{"formula": "single chlorine atom on an unsupported h-BN monolayer missing one nitrogen atom", "case": "the relaxed defect's two sides differ, and one is called the upper, where it lands from below", "xc": "r2SCAN+rVV10", "height above the sheet's mid-plane [Å]": -2.20, "Bader charge of Cl [e]": -0.74, "magnetic moment in the PAW sphere of Cl [μB]": 0.00, "shortest distance from the guest Cl to the sheet's B [Å]": 1.81, "largest displacement of an atom of the sheet [Å]": 1.11, "net spin moment [μB]": 0.00}
{"formula": "one V atom on free-standing monolayer 1T-PtS2 with one S vacancy in the upper face", "case": "where it lands from above", "xc": "r2SCAN+rVV10", "remark": "this method missed its lab check", "height above the sheet's mid-plane [Å]": 1.16}